Calculated properties

Rb7NaBe2O6 in P-1, #2 was studied in r2SCAN, where its mean atoms-in-molecules (AIM) basin volume for Rb equals 25.2 Å^3, its mean atoms-in-molecules (AIM) basin volume for Na equals 9.3 Å^3, its mean atoms-in-molecules (AIM) basin volume for Be equals 1.7 Å^3 and its mean atoms-in-molecules (AIM) basin volume for O equals 19.6 Å^3.
Within r2SCAN, BiMnIn2S6 in P-1 is found to have an effective electron mass along a direction 7° from [010] of 0.66 m0, a me* (12° from [101]) of 2.8 m0 and a me* (13° from [10−1]) of 4.5 m0.